First-principles data

rhombohedral lead tin sulfide Pb3SnS4 (space group R-3m) by BEEF-vdW (remark: without LO-TO splitting) -> highest zone-center phonon frequency 226 cm-1
trigonal Mo3SSe3Te2 (space group P3m1) by r2SCAN-L -> calculated band gap 0.00 eV